Crystal & Space group & System & Theory & Remark & Result \\
\hline
gaseous GeCl2(hfac) & - & name: dichloro(hexafluoroacetylacetonato)germanium & ωB97M-V//ωB97X-D3(BJ) & not checked against measurements & adiabatic electron affinity (rearranged anion) 3.66 eV \\
elementary step N$_2$H$_4$* + F* → NH$_2$NH* + HF* on Pt(111) & - & - & RPBE//rev-vdW-DF2 & not checked against measurements & ΔE$_{rxn}$ (species adsorbed separately) -0.37 eV \\
a shorted capacitor of wurtzite AlN (0001) between Ti-ended TiN(111) electrodes & - & 8 cation planes thick, rock-salt TiN strained to fit the film, abrupt single-domain model, with 2/3 N added for each outermost cation at its top interface, polarized toward the top interface, at the interface that the polarization points away from & r²SCAN+rVV10 & not checked against measurements & interfacial N–Ti contact density (N in the film, Ti in the electrode) 12.0 per nm²; minimum N(film)–Ti(electrode) interatomic distance d$_{min}$ 2.03 Å; average N(film)–Ti(electrode) bond length 2.03 Å; interfacial Al–Ti contact density (Al in the film, Ti in the electrode) 36.0 per nm²; minimum Al(film)–Ti(electrode) interatomic distance d$_{min}$ 3.16 Å; average Al(film)–Ti(electrode) bond length 3.17 Å \\
amorphous Ga-Zn-O with Ga:Zn = 2:1 & - & nearest metal to an H on metal at an O vacancy holding two H (charge +2) & LAK on r²SCAN geometries & such values missed their lab check; a learned potential made the glass; most sites include a lasting rearrangement of the glass & magnitude of the ⁷¹Ga quadrupole coupling constant C_Q, averaged over 7 sites where the metal is Ga 17.9 MHz; minimum magnitude of C_Q(⁷¹Ga) over 7 such Ga sites 9.8 MHz; highest gallium-71 quadrupolar coupling magnitude C_Q across 7 sites where the atom is gallium 25.1 MHz; 1σ variability of the ⁷¹Ga QCC magnitude (C_Q) among 7 Ga sites 6.5 MHz; mean absolute quadrupolar coupling constant C_Q (e²qQ/h) of ⁷¹Ga over the 4 sites with 3 O and 1 H neighbours 19.4 MHz; mean absolute quadrupolar coupling constant C_Q (e²qQ/h) of ⁷¹Ga over the 3 sites with 4 O and 1 H neighbours 16.0 MHz \\
(101) surface of α-cristobalite SiO$_2$ with 4.9 Q³ silanols/nm² & - & band of the bend of OH bonded to Si (the lower in wavenumber of 2 such; one mode per cell) at the reacting site after the step O-SiMe3* + ZrCp(NMe2)3 → O-Zr(C5H5)(NMe2)2* + SiMe3(NMe2) (earlier: SiMe3(NMe2) binds at O-H and loses NMe2 as HNMe2), cell covering 1.6 square nanometres & rev-vdW-DF2 & not checked against measurements; the product may have lower forms & I$_{IR}$ per cell (E ⊥ surface) 0.1 km/mol \\
hydroxylated α-Al2O3(0001), with 15.3 bridging OH per nm² & - & band of the rock of CH3 bonded to Al (mixed with the bend of OH bonded to two Al; the lower in wavenumber of 2 such; one mode per cell) at the reacting site after the step O-SiMe3* + AlMe3 → O-AlMe2* + SiMe4 (earlier: SiMe3(NMe2) binds at O-H and loses NMe2 as HNMe2), 1.4 nm² cell & rev-vdW-DF2 & such values missed their lab check in r2SCAN+rVV10; the product may have lower forms; less sure, as it couples to atoms that were held & harmonic vibrational wavenumber ν̃ 625 cm-1 \\
H loss from cyclo[CH(O)CHCH$_2$CH$_2$CHCH]* to the surface, giving cyclo[CH(O)CHCHCH$_2$CHCH]* + H*, on Ir(100) & - & - & r²SCAN+rVV10//rev-vdW-DF2 & not checked against measurements & ΔE$_{rxn}$ (species adsorbed separately) -0.68 eV \\
HfF4(100) & - & ligand transfer F* + Zn(CH3)2 → CH3* + ZnF(CH3), which hands CH3 to a top Hf atom (originally bonded to 6 F), 1.52 nm² cell & rev-vdW-DF2//r²SCAN+rVV10 & r2SCAN+rVV10 missed its lab check on barriers; the saddle covers only part of the step; the saddle may be that of another motion & activation energy E$_a$, referenced to the adsorbed state 0.25 eV; E$_{TS}$ relative to the separated reactants -0.32 eV; transition-state energy relative to the adsorbed products 0.08 eV; overall energy barrier, desorption included (largest energy rise from any state to any later state) 1.75 eV \\
Cl⁻ attack on a TaO(OH)$_2$-OTaO(OH)$_2$ cluster representing Ta$_2$O$_5$ with Ta–O bond rupture in aqueous medium & - & 3 extra explicit H2O, [etchant] = 1 M, incoming ligand coordinates to the metal first & r²SCAN-D4/SMD//B3LYP-D4 & this method missed its lab check; includes the metal's uptake of water; the metal may hold too few waters; forms with a further bridge, which can be much lower, were left out & ΔG(separated reactants → product complex) at 25 °C -43.5 kJ mol⁻¹ \\
near-interface Si dangling bond (3 × N back bonds) with SH added, Si$_3$N$_4$ on polar GaN faces & - & depth 5.1 Å in a-Si$_3$N$_4$ from interface 2 with the N face (000$\bar{1}$) of GaN & HISS & one site in one model; the site was built around H, so may be tight; a lower structure may be missing; the passivant also bonds to other atoms; its rebonding leaves an atom further out short of a bond; its depth differs with its charge; not checked against measurements & ΔE$_b$ (positive if bound) relative to a free SH radical for E$_F$ = E$_{VBM}$(GaN) 5.10 eV; E$_b$ relative to an isolated SH radical (positive if bound), E$_F$ at midgap of GaN 2.97 eV \\
reconstructed β-Si$_3$N$_4$(0001) without any termination & - & one impact of a neutral 25 eV O atom, along the normal, targeting a point 0.1 Å from the highest Si, on a line 0.10 Å from Si 0.6 Å below the top and 1.66 Å from N at the top, slab at 0 K, depths under the host's highest atom (negative = above) & r²SCAN molecular dynamics & one trajectory, not a mean & E$_{kin}$ of the slab at 28.7 fs 10.94 eV; E$_{kin}$ of the slab at 39.3 fs 5.68 eV; E$_{kin}$ of the slab at 49.4 fs 5.00 eV; E$_{kin}$ of the slab at 90 fs 4.47 eV; E$_{kin}$ of the slab at 214.1 fs 5.34 eV \\
ordered ZnSe$_{0.25}$S$_{0.75}$ & P$\bar{4}$3m & lithium dopant on a zinc site, ordered alloy, chemical potentials referenced to the elemental phases & HSE06 & a lower state may be missing; not checked against measurements & midgap formation energy -0.29 eV; preferred defect charge q with the electron chemical potential at mid-gap -1 e; formation energy in the -1 charge state with the Fermi level at the valence band maximum 1.23 eV \\
near-interfacial oxygen vacancy in the GeO$_2$/Ge(110) system & - & 4.4 Å into a-GeO$_2$ from interface 1, 2 Ge neighbors (E$_F$ = E$_{VBM}$ of Ge, μ set by O$_2$ molecules) & HISS & one site in one model; not checked against measurements & formation energy (q = +2) 4.07 eV; formation energy (q = +1) 4.28 eV; formation energy (q = 0) 3.30 eV \\
aqueous conversion of [Sb(C2H3O2)2(OH)(H2O)] (seesaw, singlet, ligand bound by 2 carboxyl O) to [Sb(C2H3O2)2(OH)] (seesaw, singlet, ligand bound by 3 carboxyl O) & - & balanced by liquid water; ligand, in any protonation state: acetate & ωB97M-V/SMD//B3LYP-D4 with no outer waters & not checked against measurements & standard-state Gibbs free energy change (25 °C) -17.8 kJ mol⁻¹ \\
a single Sn adatom at an A step (with a square microfacet) of Cu(111) & - & - & transition-state theory on PBEsol with r²SCAN+rVV10's prefactor & the same calculation in r2SCAN+rVV10 missed its lab check on barriers; only a scale, as the barrier is under 3 kT & terrace diffusion hop rate per path at 25 °C 2.5e+11 s⁻¹; terrace diffusion hop rate per path at 100 °C 3.4e+11 s⁻¹; terrace diffusion hop rate per path at 250 °C 4.9e+11 s⁻¹; terrace diffusion hop rate per path at 400 °C 6e+11 s⁻¹ \\
Ge3N4 & P63/m & β-Si3N4-type structure, in tension along [0001], other stresses relaxed & PBEsol & - & true tensile stress σ at ε = 1% 3.66 GPa; true tensile stress σ at ε = 2.5% 8.70 GPa; true tensile stress σ at ε = 5% 16.1 GPa; true tensile stress σ at ε = 7.5% 22.1 GPa; true tensile stress σ at ε = 10% 27.0 GPa; true tensile stress σ at ε = 12.5% 30.6 GPa \\
vanadium nitride VN & P$\bar{6}$m2 & Mo in solid solution, rich limits from the elemental reference phases or the onset of spontaneous vacancy formation, neglecting secondary compound phases & PBEsol on r²SCAN geometries & the same calculation in r2SCAN missed its lab check & equilibrium activation energy Q for diffusion via V vacancies in the V-rich limit, measured from its lowest-energy site 7.43 eV; equilibrium E$_a$ for V-vacancy-assisted diffusion from the ground-state site, N-rich 4.67 eV \\
V_P near the interface of an Al$_2$O$_3$ layer on the In-terminated InP(001) surface & - & 2.0 Å into the InP from interface 1, the upper cation-terminated (001) face of InP against Al2O3, at a site bonded to 4 In, Fermi level at the VBM of InP, against black P & HSE06 & one site in one model; includes a wider rearrangement of the stack; not checked against measurements & formation energy (q = +1) 0.73 eV \\
reaction Al(CH3CH(CH2)CH3)(Me-amd)* → Al(Me-amd)* + CH3CH(CH2)CH3* on Al/Cu-terminated θ-CuAl2(101) & - & Me-amd: N,N'-dimethylacetamidinate & rev-vdW-DF2 & - & d$_{TS}$(Al-C), breaking bond 2.54 Å; TS imaginary mode frequency with a frozen slab (absolute value) 52 cm-1; net charge on the adsorbate at the saddle point (Bader partitioning) 0.36 e; zero-point energy correction to the forward activation energy -0.02 eV \\
hexagonal La$_2$O$_3$ & P$\bar{3}$m1 & yttrium dopant on a lanthanum site paired with an aluminum dopant on a lanthanum site, charge 0, atom: O with 1 Al at 1.79 Å, 2 La at 2.49 to 2.51 Å and 1 Y at 2.60 Å, 1.8 Å from the defect & r2SCAN & - & ground-state Bader charge of O -1.53 e; Δq$_{Bader}$(O) relative to the pristine bulk -0.17 e \\
amorphous In-Ga-O with In:Ga = 1:2 & - & Ga atom (neighbours O at 1.86, 1.91, 1.98, 2.00 and 2.14 Å; nearest metal Ga at 2.81 Å; 3.72 Å from the defect) at an O vacancy (charge +2; the missing O was bonded to 1 In and 2 Ga; nearest metals Ga at 1.8 Å, In at 2.1 Å, Ga at 2.6 Å, Ga at 3.2 Å and In at 3.3 Å) & r2SCAN & not checked against measurements; a learned potential made the glass; includes a lasting rearrangement of the glass; without the cell's charged background, about 0.2 eV higher per unit of positive charge; with the core hole its sign may differ & initial-state Ga 1s core-level shift (CLS) from the mean Ga binding energy in the defect-free film 0.80 eV; Ga 1s binding energy shift in the initial-state approximation, relative to the same atom without the defect 0.60 eV \\
amorphous In-Zn-O with In:Zn = 1:3 & - & In atom (bonded to 4 O at 2.02 to 2.13 Å), non-defective cell, melt-quench realization 6 & LAK on r²SCAN geometries & such values missed their lab check, which had only other elements; a learned potential made the glass & C_Q(¹¹⁵In) 286 MHz \\
rutile TiO$_2$ & - & oxygen vacancy paired with a gallium dopant on a titanium site, charge 0, spin 1/2, about C1 symmetry, nucleus: O with 3 Ti at 1.86 to 2.02 Å, 2.02 Å from the atom with the most spin & PBEsol on HSE06 geometries & the defect's images may have set the spin's place; the sign means little, as η is near 1 & eQV_zz/h at the ¹⁷O nucleus -1.12 MHz \\
Sn in place of one Si atom 1.6 Å below the Ni/Si-terminated NiSi(010) surface & - & axes b < a < c & BEEF-vdW on rescaled rev-vdW-DF2 geometries & the same calculation in rev-vdW-DF2 missed its lab check on pure metals; metastable, as a structure with a displaced host atom lies lower & substitutional defect formation energy with chemical potentials from solid α-Sn and solid Si 1.32 eV; segregation energy relative to the equivalent site 5.0 Å below the surface (negative if this site is favored) -0.07 eV \\
O-vacancy defect near the SiO$_2$/Si$_{0.25}$Ge$_{0.75}$(001) interface, Si$_{0.25}$Ge$_{0.75}$ strain-free & - & 1.4 Å into the amorphous SiO2 from interface 1, total charge 0, reaction: Si-Si + H2 → Si-H + H-Si & r²SCAN+rVV10 & one path at one site in one model; the reactants have a lower arrangement; the products have a lower arrangement; not checked against measurements & reaction energy, ΔE 0.73 eV \\
amorphous In-Ga-Zn-O (In:Ga:Zn = 3:2:1) & - & In atom (bonded to 5 O; 3.80 Å from the defect) at an O vacancy holding one H (charge +1; as H on metal; the missing O was bonded to 1 In, 1 Ga and 2 Zn; nearest metals Ga at 1.9 Å, Zn at 2.3 Å, In at 2.5 Å, Zn at 2.6 Å and Ga at 3.2 Å) & LAK on r²SCAN geometries & such values missed their lab check, which had only other elements; a learned potential made the glass; includes a lasting rearrangement of the glass & C_Q(¹¹⁵In) 166 MHz \\
Ti(CH$_3$)Cl$_3$ on Al-terminated Al$_3$Ti(110) with 3.6 preadsorbed CH$_3$CH(CH$_2$)CH$_3$ per nm² & - & 1.4 nm² of surface per periodic cell & rev-vdW-DF2 & this method missed its lab check on clean surfaces; it binds differently on the clean surface & change in E$_{ads}$ with respect to the pristine surface (positive = less strongly bound) 1.69 eV \\
tetragonal P4mm KNbO$_3$(001) ferroelectric capacitor with Pt(001) electrodes under short-circuit boundary conditions & - & 16 cation planes, NbO$_2$-terminated bottom and KO-terminated top, fcc Pt electrodes strained to the film, abrupt single-domain model, P up after spontaneous switching from P down, planes numbered from the bottom interface & r²SCAN+rVV10 & not checked against measurements & local cation–anion polar displacement normal to the interface at cation plane 7 0.16 Å; local cation–anion polar displacement normal to the interface at cation plane 8 0.11 Å; local cation–anion polar displacement normal to the interface at cation plane 9 0.16 Å; local cation–anion polar displacement normal to the interface at cation plane 10 0.11 Å; local cation–anion polar displacement normal to the interface at cation plane 11 0.16 Å; local cation–anion polar displacement normal to the interface at cation plane 12 0.11 Å \\
added Ti atom in a-AlN & - & Fermi level at the middle of the band gap & HSE06 on r²SCAN geometries & not checked against measurements; a learned potential made the glass; an electronic state is unsure & equilibrium charge state 1 e \\
alpha-TeO2 & P41212 & Pd on Te's site & HSE06 & - & spectral width of the emission at T = 300 K (e⁻ capture, initial q = -1) 0.67 eV \\
gaseous NiCp(NO) & - & - & r²SCAN-D4//PBE0-D3(BJ) & the program warned about an electronic state & energy of the triplet relative to the broken-symmetry singlet 136.4 kJ/mol \\
clean Ru(0001) & - & band of the antisymmetric C-H stretch of CH3 bonded to N (the 3rd highest in wavenumber of 3 such; one mode per cell) at the reacting site after the step Ta(NMe2)5 → Ta(NMe2)4* + NMe2*, cell covering 1.0 square nanometres & rev-vdW-DF2 & the product may have lower forms & average bond length for the stretching mode 1.114 Å \\